Simulation summary

LaCoB (P4/nmm, No. 129) was studied in r2SCAN+rVV10, where its d ln M/d ln V equals -3.14 and its bulk modulus B equals 59.0 GPa. Within DFT-r2SCAN, Fe7Si (I4/mmm, No. 139) is found to have a d ln M/d ln V of 0.67 and a bulk modulus B of 179 GPa. Mg2NiPt9 (P4/mmm, No. 123) was studied in DFT-r2SCAN, where its d ln M/d ln V equals 2.12 and its bulk modulus B equals 218 GPa. Within DFT-r2SCAN, Co4NiPt4 (I4/mmm, No. 139) is found to have a d ln M/d ln V of 0.53 and a bulk modulus B of 232 GPa.